Relaxed structures from a DFT study of these cases:
- the reaction In(OiPr)* + F* + iPrOH(g) → In(OiPr)2* + HF(g) at a top In atom (originally bonded to 6 F) on InF3(01-12)
- the reaction In(OiPr)2* + F* → In vacancy + InF(OiPr)2(g) at a top In atom (originally bonded to 6 F) on InF3(01-12)
- the reaction In* + 3 F* → In vacancy + InF3(g) at a top In atom (originally bonded to 6 F) on InF3(01-12)
- the reaction In* + 3 F* + 2 iPrOH(g) → In vacancy + InF(OiPr)2(g) + 2 HF(g) at a top In atom (originally bonded to 6 F) on InF3(01-12)
- the vacancy left by removing a top In atom (originally bonded to 6 F) and 3 F on InF3(01-12)
- the etch reaction InF3(s) + 2 iPrOH(g) → InF(OiPr)2(g) + 2 HF(g) of bulk InF3 (R-3c)
- a top In atom (originally bonded to 6 F) carrying 1 OiPr (the surface has 1 F fewer) on InF3(01-12)
- a top In atom (originally bonded to 6 F) carrying 2 OiPr (the surface has 2 F fewer) on InF3(01-12)

They can include metastable forms and reference structures, such as a clean host or a free molecule. Learned potentials proposed many of the starting structures, and made any amorphous part.

A slab (C6F70H14In24O2), relaxed in r2SCAN+rVV10 with the first 24 atoms held:
116
Lattice="11.4597 0 0 5.7299 10.2496 0 0 0 30" pbc="T T F"
F 4.925 1.24 6.003
F 10.655 1.24 6.003
F 7.801 6.435 6
F 13.531 6.436 6
F 10.554 8.828 6.565
F 16.284 8.828 6.565
F 7.689 9.105 6.56
F 13.419 9.105 6.56
F 5.389 3.709 6.727
F 11.118 3.709 6.727
F 2.524 3.971 6.723
F 8.254 3.971 6.723
In 0.406 0.037 7.272
In 6.136 0.037 7.272
F 1.966 1.437 7.312
F 7.696 1.437 7.312
In 3.796 2.465 7.317
In 9.526 2.465 7.317
In 6.662 5.218 7.319
In 12.392 5.218 7.319
F 4.825 6.239 7.313
F 10.555 6.239 7.314
In 9 7.645 7.278
In 14.73 7.645 7.277
F 4.735 0.997 8.486
F 10.467 1.006 8.486
F 7.565 6.707 8.467
F 13.287 6.718 8.463
F 9.602 8.38 9.13
F 15.357 8.373 9.123
F 6.76 9.607 9.149
F 12.497 9.572 9.115
F 3.707 3.323 9.205
F 9.44 3.343 9.2
F 6.623 4.279 9.171
F 12.336 4.298 9.181
F 5.836 6.771 10.496
F 11.549 6.764 10.507
F 2.988 0.87 10.623
F 8.728 0.882 10.596
F 8.777 5.927 10.637
F 14.51 5.909 10.611
F 5.946 1.768 10.737
F 11.68 1.76 10.749
In 4.073 2.559 11.124
In 9.813 2.568 11.106
In 6.926 5.1 11.062
In 12.658 5.112 11.081
In 15.516 7.644 11.087
In 9.785 7.666 11.094
In 12.667 10.235 11.087
In 6.934 10.237 11.152
F 5.075 4.31 11.545
F 13.652 8.454 11.463
F 10.811 4.312 11.581
F 7.95 8.488 11.587
F 16.592 9.339 11.595
F 10.856 9.373 11.555
F 2.295 3.461 11.675
F 8.043 3.467 11.695
F 9.977 1.789 13.049
F 7.188 5.891 12.972
F 12.951 5.94 12.981
F 4.436 6.853 12.989
F 10.155 6.977 13.026
F 7.122 0.593 13.069
F 4.171 1.795 13.074
F 1.369 0.59 13.158
F 6.237 3.43 13.691
F 12.045 3.472 13.716
F 14.868 9.167 13.707
F 9.309 9.402 13.872
F 3.325 4.029 14.675
F 8.987 3.836 14.817
In 7.186 4.91 14.793
In 12.94 5 14.828
In 4.817 2.527 14.915
In 10.608 2.527 14.886
In 4.372 7.719 14.874
In 10.07 7.777 14.947
F 6.151 8.813 14.94
In 13.496 10.147 14.922
F 11.934 8.769 15.019
In 7.775 10.215 15.044
F 8.561 6.332 15.319
F 5.68 6.24 15.486
F 11.375 6.25 15.469
F 14.241 6.472 15.489
F 6.263 1.139 15.599
F 11.901 1.132 15.734
F 9.104 1.316 15.659
O 3.306 1.49 15.9
F 6.067 3.765 16.174
F 11.744 3.805 16.16
F 14.716 8.938 16.204
O 8.789 8.816 16.338
H 7.43 7.37 16.913
C 3.219 1.693 17.341
H 2.168 3.576 17.254
H 3.949 3.74 17.329
C 8.114 8.076 17.386
H 9.732 6.641 17.562
H 4.566 0.049 17.707
H 2.302 1.19 17.654
C 3.084 3.166 17.675
H 6.603 9.613 17.658
H 5.323 1.647 17.828
C 4.416 1.075 18.038
C 9.153 7.322 18.192
C 7.297 9.012 18.254
H 9.837 8.018 18.681
H 3.034 3.285 18.759
H 7.935 9.674 18.841
H 6.691 8.424 18.945
H 8.67 6.715 18.961
H 4.258 1.083 19.119

A slab (C6F70H14In24O2), relaxed in r2SCAN+rVV10 with the first 24 atoms held:
116
Lattice="11.4597 0 0 5.7299 10.2496 0 0 0 30" pbc="T T F"
F 4.925 1.24 6.003
F 10.655 1.24 6.003
F 7.801 6.435 6
F 13.531 6.436 6
F 10.554 8.828 6.565
F 16.284 8.828 6.565
F 7.689 9.105 6.56
F 13.419 9.105 6.56
F 5.389 3.709 6.727
F 11.118 3.709 6.727
F 2.524 3.971 6.723
F 8.254 3.971 6.723
In 0.406 0.037 7.272
In 6.136 0.037 7.272
F 1.966 1.437 7.312
F 7.696 1.437 7.312
In 3.796 2.465 7.317
In 9.526 2.465 7.317
In 6.662 5.218 7.319
In 12.392 5.218 7.319
F 4.825 6.239 7.313
F 10.555 6.239 7.314
In 9 7.645 7.278
In 14.73 7.645 7.277
F 4.72 0.985 8.482
F 10.45 0.987 8.478
F 7.56 6.718 8.464
F 13.29 6.716 8.464
F 9.637 8.369 9.123
F 15.361 8.369 9.123
F 6.772 9.619 9.142
F 12.499 9.56 9.11
F 3.714 3.332 9.2
F 9.463 3.322 9.213
F 6.626 4.297 9.183
F 12.344 4.299 9.185
F 5.838 6.748 10.509
F 11.566 6.75 10.522
F 8.751 0.86 10.619
F 8.807 5.898 10.609
F 14.523 5.895 10.608
F 3.014 0.853 10.671
F 5.96 1.752 10.685
F 11.696 1.751 10.725
In 4.102 2.561 11.102
In 9.833 2.553 11.129
In 6.956 5.103 11.087
In 12.675 5.097 11.091
In 9.791 7.65 11.088
In 15.521 7.638 11.082
In 12.673 10.223 11.074
In 6.94 10.229 11.15
F 7.917 8.437 11.465
F 13.654 8.443 11.464
F 5.113 4.294 11.581
F 10.848 4.283 11.625
F 10.875 9.343 11.587
F 16.599 9.327 11.586
F 2.324 3.447 11.676
F 8.056 3.448 11.677
F 7.137 0.663 13.028
F 7.285 5.887 13.001
F 12.995 5.886 13.007
F 4.431 6.83 12.978
F 10.151 6.886 12.998
F 4.269 1.836 13.058
F 10.029 1.829 13.088
F 1.283 0.605 13.163
F 6.369 3.456 13.715
F 9.043 9.2 13.731
F 14.892 9.159 13.685
F 12.13 3.404 13.793
F 11.945 8.739 14.722
In 4.913 2.566 14.893
F 9.134 3.936 14.899
F 3.359 3.988 14.897
In 7.279 4.941 14.854
In 12.953 4.987 14.872
In 4.358 7.689 14.863
In 10.075 7.763 14.876
In 13.467 10.136 14.85
In 10.67 2.483 14.97
F 6.146 8.735 14.973
In 7.714 10.178 15.019
F 5.639 6.164 15.434
F 8.97 1.385 15.54
F 11.389 6.276 15.466
F 8.508 6.447 15.482
F 14.226 6.485 15.508
F 6.172 1.045 15.614
F 3.381 1.411 15.63
O 11.939 1.089 15.957
F 6.149 3.725 16.191
F 11.784 3.863 16.227
O 9.021 8.985 16.241
F 14.684 8.961 16.17
C 11.928 0.92 17.408
H 11.125 7.943 17.544
H 11.22 9.721 17.497
H 9.816 0.469 17.559
H 2.478 1.724 17.624
H 6.453 10.112 17.576
C 9.215 8.948 17.663
H 10.227 2.189 17.779
C 10.703 8.873 17.948
C 10.546 1.158 17.973
H 8.865 6.839 17.961
H 7.397 7.818 17.968
C 1.499 1.802 18.094
H 12.646 2.844 18.062
H 8.833 9.896 18.058
C 8.444 7.795 18.279
H 10.895 8.872 19.022
H 10.576 1.037 19.058
H 1.589 1.496 19.139
H 8.487 7.849 19.369

A slab (C6F70H14In24O2), relaxed in r2SCAN+rVV10 with the first 24 atoms held:
116
Lattice="11.4597 0 0 5.7299 10.2496 0 0 0 30" pbc="T T F"
F 4.925 1.24 6.003
F 10.655 1.24 6.003
F 7.801 6.435 6
F 13.531 6.436 6
F 10.554 8.828 6.565
F 16.284 8.828 6.565
F 7.689 9.105 6.56
F 13.419 9.105 6.56
F 5.389 3.709 6.727
F 11.118 3.709 6.727
F 2.524 3.971 6.723
F 8.254 3.971 6.723
In 0.406 0.037 7.272
In 6.136 0.037 7.272
F 1.966 1.437 7.312
F 7.696 1.437 7.312
In 3.796 2.465 7.317
In 9.526 2.465 7.317
In 6.662 5.218 7.319
In 12.392 5.218 7.319
F 4.825 6.239 7.313
F 10.555 6.239 7.314
In 9 7.645 7.278
In 14.73 7.645 7.277
F 4.72 0.983 8.482
F 10.461 1.004 8.483
F 7.553 6.725 8.461
F 13.291 6.714 8.464
F 9.636 8.382 9.116
F 15.356 8.372 9.124
F 12.49 9.544 9.107
F 3.712 3.319 9.208
F 9.453 3.336 9.203
F 6.62 4.293 9.179
F 12.35 4.286 9.177
F 6.768 9.654 9.166
F 5.834 6.744 10.504
F 11.568 6.752 10.501
F 8.736 0.862 10.582
F 8.795 5.899 10.594
F 14.521 5.895 10.6
F 3.012 0.846 10.698
F 5.952 1.745 10.687
F 11.699 1.749 10.766
In 9.823 2.548 11.106
In 4.099 2.555 11.116
In 6.949 5.097 11.083
In 12.67 5.094 11.077
In 9.789 7.645 11.066
In 15.52 7.634 11.08
In 12.667 10.216 11.066
In 6.943 10.231 11.203
F 7.922 8.434 11.472
F 13.661 8.449 11.483
F 5.108 4.288 11.587
F 10.83 4.292 11.579
F 10.872 9.334 11.595
F 16.597 9.324 11.588
F 8.049 3.443 11.671
F 2.326 3.454 11.682
F 7.172 0.668 13.006
F 7.27 5.863 13
F 12.996 5.905 12.982
F 4.432 6.823 12.975
F 10.143 6.868 12.968
F 4.256 1.797 13.068
F 9.989 1.824 13.065
F 1.274 0.562 13.246
F 6.356 3.425 13.722
F 12.084 3.428 13.722
F 14.957 9.172 13.7
F 8.984 9.178 13.784
F 11.977 8.695 14.598
F 3.373 3.981 14.8
In 12.968 4.97 14.826
In 10.098 7.737 14.842
In 13.47 10.114 14.822
In 4.887 2.538 14.901
In 10.675 2.474 14.924
F 9.133 3.919 14.934
In 7.27 4.913 14.852
In 4.36 7.661 14.868
F 6.16 8.683 15.09
In 7.719 10.145 15.139
F 5.62 6.117 15.432
F 11.388 6.236 15.443
F 8.481 6.457 15.433
F 8.979 1.346 15.546
F 14.236 6.45 15.504
F 6.149 1.005 15.564
F 3.316 1.447 15.71
O 11.849 1.054 15.957
F 6.141 3.686 16.195
F 11.887 3.81 16.178
F 14.623 8.906 16.161
O 9.19 8.963 16.286
H 16.163 10.233 17.017
C 11.266 0.655 17.232
H 11.603 8.162 17.253
H 11.419 9.929 17.381
H 9.983 2.41 17.461
H 6.921 9.272 17.518
C 9.582 8.833 17.664
H 9.616 6.675 17.763
C 11.089 8.972 17.784
C 10.758 1.86 18.002
C 6.588 10.177 18.032
H 8.027 7.377 18.077
H 1.709 0.588 18.214
H 11.569 2.545 18.242
C 9.097 7.512 18.238
H 9.119 9.661 18.206
H 11.391 8.908 18.832
H 10.289 1.515 18.926
H 6.19 9.858 18.997
H 9.3 7.472 19.311
